Simulation summary

An O atom (neighbours Ga at 1.85 Å (which has 4 O), Zn at 1.93 Å (4 O), In at 2.12 Å (4 O); 2.63 Å from the defect) at an O vacancy (charge +2; the missing O was bonded to 2 Ga; nearest metals Ga at 1.6 Å, Ga at 2.7 Å, Zn at 2.8 Å, Ga at 3.1 Å and In at 3.5 Å) in amorphous In-Ga-Zn oxide (In:Ga:Zn = 1:3:2) was studied in r²SCAN (remark: not checked against measurements; a learned potential made the glass; includes a lasting rearrangement of the glass; without the cell's charged background, about 0.2 eV higher per unit of positive charge; with the core hole its sign may differ), where its initial-state O 1s binding energy relative to the average for oxygen in the defect-free film equals 0.18 eV and its initial-state O 1s core-level binding energy shift relative to the same atom in the defect-free structure equals 0.51 eV.

Within DD-RSH-CAM, Re(Al) in Al7BN8 (space group No. 8) (atomically ordered alloy, substitution at the 4b Wyckoff site, 4 neighbouring N atoms, average site–N distance 1.90 Å) (remark: spin-orbit coupling matters here, and is left out; less sure for a partly filled d or f shell; the carriers may be the host's own; a charge may not be stable) is found to have a (2-/3-) defect level above the top of the valence band of 5.48 eV and a (2-/3-) defect level below the bottom of the conduction band of 0.41 eV.